Calculated properties

Within GGA-PBEsol, CdCaBaP$_2$ (Cmc2$_1$) is found to have a bulk modulus B of 50 GPa. Within GGA-PBEsol, Cd$_4$MgS$_2$Se$_3$ (R3m) is found to have a bulk modulus B of 54 GPa. Hf4TeSe3 (I4mm) was studied in rVV10, where its bulk modulus B equals 54 GPa. Ru$_2$MoSi (P4/mmm) was studied in GGA-PBEsol, where its bulk modulus B equals 297 GPa. Within PBEsol+D3, Rb2AuH5 (I4mm) is found to have a bulk modulus B of 16 GPa. Within PET-OMat-S (machine-learned potential), HfMoN2 (P312) is found to have a bulk modulus B of 286 GPa. Within PET-MAD-S 1.6 (machine-learned potential), Sr$_2$Se$_3$S$_3$ (P1) is found to have a bulk modulus B of 33 GPa. Within r²SCAN, BaAg2HfSeS3 (P1) is found to have a bulk modulus B of 36 GPa.